Computed values

triclinic Mg2Zn5CdSe8 (magnesium zinc cadmium selenide) in P1, close pair / PET-OMAD-S (machine-learned potential) / defect–defect interaction energy (negative if attractive): -0.052 eV
trigonal Hf3Ti3TeS5Se6 in P31m, middle pair / rVV10 (remark: doubtful: the reference from which the result counts may be unsound) / defect–defect interaction energy (negative if attractive): -0.431 eV
monoclinic Hf3TiMo2C4N2 in C2 / HSE06 hybrid DFT / N(E) within ~0.4 eV of EF: 0.258 states/eV per atom
Nb4Ru5Zn in P4/mmm, neutral Nb vacancy (14-fold site), 40-atom cell, from the pure elements / r2SCAN+D3(BJ)-ATM (remark: doubtful) / E_form: 2.3 eV
monoclinic Ba2ZnSn intermetallic in P21/m, Al(Sn) center, 1 in 8 / DFT (PBEsol) / theoretical HOMO-LUMO gap: 0.000 eV
PdCoO2 delafossite, Ru(Co) center, 1 in 7 / DFT-LDA / N(E) within ~0.4 eV of EF: 0.610 states/eV per atom / spin polarisation of the electronic states near the Fermi level: -4.12 % / total spin magnetic moment of the cell: 0.381 μ_B / max. atomic spin moment ms: 0.303 μ_B
lacunar spinel V4GeSe8, (001) surface plane, 10.0 Å film / DFT (PBEsol) / magnetization M: 0.3 μB/atom
cubic MgScRhZn intermetallic in F-43m / MACE-MPA-0 (machine-learned potential) / bulk modulus: 84 GPa
orthorhombic TiMo3 intermetallic in Cmmm, (010) surface plane, 11.2 Å film / HSEsol / N(E) within ~0.2 eV of EF: 0.758 states/eV per atom
hexagonal Ta4GaAlC2 (tantalum gallium aluminum carbide) in P-6m2, (11-20) surface plane, 6.2 Å film / DFT (PBEsol) / specific surface energy: 3.0 J/m²
monoclinic KEuPdO3 (potassium europium palladium oxide) in C2/m, (100) surface plane, 6.3 Å film / DFT (PBEsol) / average nearest-neighbor distance: 2.203 Å / film thickness measured between the outermost atomic centers: 4.014 Å / shortest interatomic distance d_min: 1.966 Å
LaIr2Ge2 in P4/nmm, (100) surface, 6.4 Å film / DFT-LDA (remark: doubtful: it includes the strain energy of another functional's geometry) / specific surface energy: 1.6 J/m²
monoclinic Sn3Ge4Si5 in Cm, In(Sn) center (next to 2 Ge, 1 Si and 1 Sn), 1 in 6 / PET-OMat-S (machine-learned potential) / substitutional energy: 0.2 eV
orthorhombic La3B4 (lanthanum boride) in Immm, Va(B)^0 center (site 1 of 2), 35-atom cell, B-rich / HSE06 hybrid DFT (remark: doubtful: it includes the strain energy of another functional's geometry) / E_form: 2.0 eV
monoclinic Ba2PbZr3O9 (barium lead zirconium oxide) in C2 / HSE06 hybrid DFT / E_form: -3.2 eV atom⁻¹
Cs2PdS2 in Immm, (010) surface, 7.4 Å film / r2SCAN+SOC / ionization potential: 3.5 eV